Q: What does r2SCAN+U give for Mg₃Fe₂O₅ in P1̄, No. 2?
A: The electron DOS effective mass is 0.39 m_e, the conduction band effective density of states Nc at 300 K is 6e+18 cm⁻³, the gap to the next-higher conduction band in the same spin channel is 0.26 eV, the hole effective mass is 13 m_e, the density-of-states mass md* for holes is 16 m_e and the effective DOS Nv (T = 300 K) is 1.6e+21 cm⁻³.

Task: estimate the r2SCAN+U result for La2CoFeO6 in Fm-3m.
Answer: electron DOS effective mass 4.1 m_e, conduction band effective density of states Nc at 300 K 2.1e+20 cm⁻³, gap to the next-higher conduction band in the same spin channel 0.05 eV, hole effective mass 6.6 m_e, density-of-states mass md* for holes 19 m_e and effective DOS Nv (T = 300 K) 2.1e+21 cm⁻³

Q: What does r²SCAN give for CeCr4S8 in R-3m?
A: The electron DOS effective mass is 22 m_e, the conduction band effective density of states Nc at 300 K is 2.6e+21 cm⁻³, the gap to the next-higher conduction band in the same spin channel is 0.07 eV, the spin splitting between the conduction band edges is 0.32 eV, the hole effective mass is 3.6 m_e and the density-of-states mass md* for holes is 8.2 m_e.

Q: What does r2SCAN+rVV10 give for Cd4Te3Se in Pmm2?
A: The electron DOS effective mass is 0.094 m_e, the conduction band effective density of states Nc at 300 K is 7.2e+17 cm⁻³, the CB1–CB2 separation is 1.75 eV, the hole effective mass is 0.51 m_e, the density-of-states mass md* for holes is 1.0 m_e and the effective DOS Nv (T = 300 K) is 2.5e+19 cm⁻³.

Q: What does r2SCAN+U give for Mn₄Ta₂O₉ in P3̄c1, No. 165?
A: The electron DOS effective mass is 1.1 m_e, the conduction band effective density of states Nc at 300 K is 2.9e+19 cm⁻³, the gap to the next-higher conduction band in the same spin channel is 0.16 eV, the hole effective mass is 7.2 m_e, the density-of-states mass md* for holes is 9.5 m_e and the effective DOS Nv (T = 300 K) is 7.3e+20 cm⁻³.

Q: What does r²SCAN give for KSrNb₂O₆F in Immm, No. 71?
A: The electron DOS effective mass is 1.6 m_e, the conduction band effective density of states Nc at 300 K is 4.9e+19 cm⁻³, the CB1–CB2 separation is 0.02 eV, the hole effective mass is 1.5 m_e, the density-of-states mass md* for holes is 2.6 m_e and the effective DOS Nv (T = 300 K) is 1.1e+20 cm⁻³.

Task: estimate the r2SCAN+rVV10 result for Ag₃TaF₈ in C222, No. 21.
Answer: electron DOS effective mass 0.84 m_e, conduction band effective density of states Nc at 300 K 1.9e+19 cm⁻³, CB1–CB2 separation 1.54 eV, hole effective mass 7.2 m_e, density-of-states mass md* for holes 12 m_e and effective DOS Nv (T = 300 K) 1.1e+21 cm⁻³

Q: What does r2SCAN+rVV10 give for C₂₆H₂₄CdF₂N₈O₁₀ in P1̄, No. 2?
A: The electron DOS effective mass is 11 m_e, the conduction band effective density of states Nc at 300 K is 8.7e+20 cm⁻³, the CB1–CB2 separation is 0.06 eV, the hole effective mass is 6.2 m_e, the density-of-states mass md* for holes is 7.7 m_e and the effective DOS Nv (T = 300 K) is 5.4e+20 cm⁻³.